Simulation summary

formula & theory & remark & work of separation [J/m²] \\
\hline
(31-44) twin boundary in hcp zirconium & r2SCAN & not checked against measurements; r2SCAN puts another bulk phase lower; a lower structure may exist; the work of separation may be too high; may not be converged; may depend on the cell's size; the boundary is a wide layer & 2.95 \\
symmetrical tilt grain boundary (10-14)[1-210] in hcp ruthenium & PBEsol & not checked against measurements & 5.02 \\
twin boundary on the (311) plane in C11b MoSi2 & r2SCAN & not checked against measurements & 2.84 \\
Al (FCC) Sigma 11 (441)/(-2-25)[1-10] asymmetric tilt GB & r2SCAN & not checked against measurements; a lower structure may exist; the work of separation may be too high; may not be converged & 1.67 \\